| Compound | Space group | Case | Method | Remark | ¹⁷⁷Hf HFC principal value A<sub>ii</sub> (lowest in magnitude) [MHz] | ¹⁷⁷Hf HFC principal value A<sub>ii</sub> (second largest in magnitude) [MHz] | Largest-magnitude principal value of the ¹⁷⁷Hf hyperfine tensor [MHz] |
|---|---|---|---|---|---|---|---|
| monoclinic HfO<sub>2</sub> | P2<sub>1</sub>/c | Si<sub>Hf</sub>-W<sub>Hf</sub> complex, charge +1, spin 1/2, about C1 symmetry, nucleus: Hf with 7 O at 2.04 to 2.25 Å, 3.42 Å from the atom with the most spin | HSE | hardly checked against measurements for such a metal; the isotropic part lacks core polarization | 13.0 | 13.5 | 14.6 |